SnPtSSe$_3$ in Pm, atomically thin sheet, 1 layer by PBE+D3(BJ) (remark: doubtful) → ionization potential (IP) 5.31 eV
TiPS$_3$ in R$\bar{3}$, atomically thin sheet, 3 layers by DFT (r2SCAN) (remark: doubtful) → maximum site-projected spin moment 0.764 Bohr magnetons
ordered In$_{0.6}$Al$_{0.4}$As(11$\bar{2}$0) surface in R3m, 8.4 Å film by r2SCAN+rVV10 → electron affinity χ 3.89 eV
NiFe in C2, Co incorporated on the Fe sublattice (site 2 of 3), 5.56% Co by DFT (PBEsol) → unit cell dimension a 4.302 Å, cell parameter along the b axis 7.495 Å, unit-cell edge length c 4.294 Å, average distance from the dopant site to its 12 nearest neighbors 2.474 Å, per-atom volume change ΔV/V$_0$ -0.025 %
Cd8Zn3HgS2Se10 in P1, Bi substituting for Se (site 4 of 10), 1 in 10 by RPBE (remark: doubtful: it includes the strain energy of another functional's geometry) → substitution energy E$_{sub}$ 2.35 eV
Li$_4$MgHg$_2$Ge in R3m, Ag incorporated on the Hg sublattice (8-fold site), 1 in 8 by DFT (r2SCAN) (remark: doubtful: it includes the strain energy of another functional's geometry) → substitution energy E$_{sub}$ 0.30 eV
Cu$_2$ScInW$_4$O$_{16}$ in C2 by PET-OMAD-S (machine-learned potential) → bulk modulus B 134 GPa
silver cobalt oxide(11$\bar{2}$0) surface in R$\bar{3}$m, 7.1 Å film by DFT (PBEsol) → nearest-neighbor distance averaged over all atoms 1.906 Å, film thickness (nucleus to nucleus) 5.593 Å, minimum nearest-neighbour distance 1.820 Å